## α-cristobalite SiO2(101) at a single-silanol coverage of 4.9 groups/nm², etch step (*NH)Si(CH3)3 + HF(g) → *NH2 + SiF(CH3)3(g) (HF breaking the last Si-N back bond), 1.63 nm² cell
HSE06-D3(BJ)//r2SCAN+rVV10 results
computed E_g of the thin slab before reaction, surface states included: 6.24 eV
highest occupied level of the slab relative to the vacuum level before reaction: -7.46 eV
slab conduction band minimum (CBM) including surface states, relative to vacuum, before reaction: -1.22 eV
computed thin-slab band gap including surface states after the reaction step and removal of any gaseous product: 6.97 eV
slab HOMO energy vs. vacuum after reaction, with any gas-phase product removed: -8.26 eV
E_LUMO of the reacted slab (E_vac = 0, any gas product removed): -1.29 eV

## Ge(110), with one H on each top Ge atom, etch step (*Ge)(*GeH)GeI2 + HI(g) → (*Ge)GeI3 + *GeH2 (HI breaking the Ge-Ge chain bond; once the site has reacted with 1 HI), 1.36 nm² cell
r2SCAN+rVV10 results
remark: its k-points omit Γ, so the gap may be too wide
computed E_g of the thin slab before reaction, surface states included: 1.09 eV